Simulation summary

According to PBEsol, Sn2GeSi5 (space group Amm2) has a formation energy from the elements of 0.09 eV per atom. According to PBEsol, a Sc substitutional on Mg (Sc_Mg) in magnesium peroxide (space group R-3m) (1 in 8) (remark: doubtful) has a net spin magnetic moment per cell of 0.250 Bohr magnetons and a largest local magnetic moment (spin contribution) of 0.029 Bohr magnetons. At the r²SCAN level, a neutral Li vacancy (V_Li) (site 2 of 3) in Li2MgSi (space group P-43m) (32-atom cell, from the pure elements) (remark: doubtful: it includes the strain energy of another functional's geometry) shows a formation enthalpy of 0.75 eV. According to PBEsol, Sn2GeSiO8 (space group C2) has an average electron effective mass of 0.57 m_0.